Q: What does PBEsol give for Ga4SiC4 [P63mc, No. 186] (remark: without LO-TO splitting)?
A: The highest Γ-point phonon frequency is 804 cm^-1.

Task: estimate the r2SCAN result for ZnCuAs [P63mc, No. 186].
Answer: volume per atom 17.8 Å³ per atom

Task: estimate the WC result for TiNi2Si3 [R3m] (at 1.5 GPa).
Answer: near-Fermi-level density of states (DOS, window half-width ≈ 0.2 eV) 0.270 states/eV per atom

Task: estimate the MACE-MPA-0 (machine-learned potential) result for La2As [I4/mmm, No. 139].
Answer: second-order elastic constant C44 29.30 GPa, isotropic Poisson ratio (VRH) 0.262, isotropic aggregate VP 3.824 km/s, aggregate shear-wave velocity VS 2.171 km/s and Debye temperature ΘD from the average sound velocity 234.9 K